First-principles data

- FrLiZnPo2 [I-4m2], (100) surface, 4.6 Å film: r²SCAN+D3(BJ)-ATM ionization potential 4.64 eV
- LiLa2ReO6 [P21/c], neutral O vacancy (site 2 of 3), 40-atom cell: PBEsol density of states within about 0.4 eV of the Fermi level 0.352 states/eV per atom, spin polarisation near the Fermi level 69.43 %, net spin moment of the cell 9.993 μB, largest spin moment on one atom 1.224 μB